Calculations on ZB AlN containing 25% beryllium and 25% silicon (cation basis) (zero stress, one Al24Be12Si12N48 special quasirandom structure (SQS)) with r²SCAN+rVV10 yield an effective coordination number of N of 3.8 and a mean bond length of N of 1.815 Å.